According to r2SCAN + T-matrix and Boltzmann transport, Ag on Si's site in 3C-SiC in F-43m (neutral, 3 unpaired electrons, 1e20 defects/cm³) (remark: this method missed its lab check; leaves out scattering by the defect's spin or reorientation) has a mean defect-induced phonon scattering rate at 2 THz of 1.2 ns⁻¹, a mean defect-induced phonon scattering rate at 3 THz of 27 ns⁻¹, a mean defect-induced phonon scattering rate at 4 THz of 670 ns⁻¹, a mean defect-induced phonon scattering rate at 6 THz of 49 ns⁻¹, a mean defect-induced phonon scattering rate at 8 THz of 69 ns⁻¹ and a mean defect-induced phonon scattering rate at 12 THz of 99 ns⁻¹. At the PBEsol (partly with r2SCAN force constants) + T-matrix and Boltzmann transport level, substitutional H on the O site in β-Ga2O3 (1×10²⁰ cm⁻³ defects in charge state +1 on the threefold O site adjoining two tetrahedrally coordinated Ga, excluding scattering by free carriers) (remark: the same calculation in r2SCAN missed its lab check on dopants that give free carriers; the defect's scattering is probably a little low; the longest shear waves are probably too slow) shows a mean defect-induced phonon scattering rate at 1 THz of 0.21 ns⁻¹.